DFT results

Compound	Space group	System	Functional	Remark	Result
AlAs4Ga2In	I-42m, tetragonal	-	hybrid DFT (HSE06)	-	computed maximum bandgap in the neighbourhood of the Fermi energy 1.354 eV; computed electronic gap between occupied and empty levels 1.354 eV
Pt3S9SeSn2	Cm, monoclinic	two-dimensional crystal, 1L nanosheet	HSE06+D3(BJ)	-	computed minimum vertical band gap 2.078 eV
ordered Mg0.5Cd0.5S	P3m1, trigonal	neutral Vac_Mg defect (site 1 of 3), 48-atom supercell	DFT (r2SCAN)	-	average nearest-neighbor outward relaxation at the defect site 0.199 Å; max. displacement of host atoms 0.343 Å
TaHf2S4Te2	Cm	-	r2SCAN+rVV10	-	formation enthalpy -1.20 eV/atom
GaInPt4Y2	P-3m1, trigonal	Zn_Pt defect (next to 3 Ga, 4 Pt and 4 Y), 25% Zn doping	DFT (r2SCAN)	-	a-axis lattice constant 4.502 Å; cell length c 8.936 Å; mean dopant-site bond length (CN = 11) 2.912 Å; ΔV_atom/V_atom 0.755 %
O3VZn(0 0 1) slab	P-1, triclinic	t_film = 15.0 Å	PET-OMat-S (machine-learned potential)	-	surface energy 0.45 J/m^2
Mg3LaY2Ir3	Amm2	(010) surface, 12.5 Å film	r2SCAN+SOC	doubtful: it includes the strain energy of another functional's geometry	surface energy 1.32 J/m^2
SrY2Ni4Ga2	C2/m	-	DFT (LDA)	doubtful: it includes the strain energy of another functional's geometry	formation enthalpy -0.50 eV/atom